Simulation summary

| Compound | Space group | System | Functional | Result |
|---|---|---|---|---|
| Mg2Al2Se5 | P-3m1 | temperature: 300 | r2SCAN+rVV10 | lattice thermal conductivity along the most conductive direction at 300 K (dispersion-corrected r2SCAN) 8.4 W/m·K; isotopically pure average lattice thermal conductivity at 300 K (r2SCAN, BTE) 6.16 W/m·K; four-phonon scattering rate of heat-carrying phonons normalized to their total rate at 300 K (Boltzmann equation, r2SCAN functional) 8 %; cutoff MFP giving half of the total lattice thermal conductivity at 300 K by the BTE with the r2SCAN meta-GGA 28.8 nm |
| NdCdOBr₃ | P-3m1 | temperature: 300 | r2SCAN+rVV10 | lattice thermal conductivity along the most conductive direction at 300 K (dispersion-corrected r2SCAN) 4.8 W/m·K; isotopically pure average lattice thermal conductivity at 300 K (r2SCAN, BTE) 3.34 W/m·K; four-phonon scattering rate of heat-carrying phonons normalized to their total rate at 300 K (Boltzmann equation, r2SCAN functional) 11 %; cutoff MFP giving half of the total lattice thermal conductivity at 300 K by the BTE with the r2SCAN meta-GGA 32.3 nm |
| Ta₂O₃I₄ | C2/m | temperature: 300 | r2SCAN+rVV10 | lattice thermal conductivity along the most conductive direction at 300 K (dispersion-corrected r2SCAN) 7.9 W/m·K; lowest principal lattice thermal conductivity at 300 K from the phonon Boltzmann equation with r2SCAN force constants 0.47 W/m·K; maximum-to-minimum directional phonon thermal conductivity ratio at 300 K from vdW-corrected r²SCAN 16.9; isotopically pure average lattice thermal conductivity at 300 K (r2SCAN, BTE) 3.15 W/m·K; mean phonon Γ/ω (r2SCAN+vdW, 300 K) 2.6 %; off-diagonal share of the lattice thermal conductivity at 300 K from r2SCAN Boltzmann transport 3 % |
| NbS₂Cl₂ | P-1 | temperature: 300 | r2SCAN+D4 | lattice thermal conductivity along the most conductive direction at 300 K (dispersion-corrected r2SCAN) 12.1 W/m·K; maximum-to-minimum directional phonon thermal conductivity ratio at 300 K from vdW-corrected r²SCAN 11.3; isotopically pure average lattice thermal conductivity at 300 K (r2SCAN, BTE) 7.08 W/m·K; mean phonon Γ/ω (r2SCAN+vdW, 300 K) 1.0 %; four-phonon scattering rate of heat-carrying phonons normalized to their total rate at 300 K (Boltzmann equation, r2SCAN functional) 5 %; cutoff MFP giving half of the total lattice thermal conductivity at 300 K by the BTE with the r2SCAN meta-GGA 55.0 nm |
| LuSCl | Pbcn | temperature: 300 | r2SCAN+rVV10 | lattice thermal conductivity along the most conductive direction at 300 K (dispersion-corrected r2SCAN) 6.9 W/m·K; isotopically pure average lattice thermal conductivity at 300 K (r2SCAN, BTE) 4.82 W/m·K; four-phonon scattering rate of heat-carrying phonons normalized to their total rate at 300 K (Boltzmann equation, r2SCAN functional) 14 %; cutoff MFP giving half of the total lattice thermal conductivity at 300 K by the BTE with the r2SCAN meta-GGA 56.2 nm |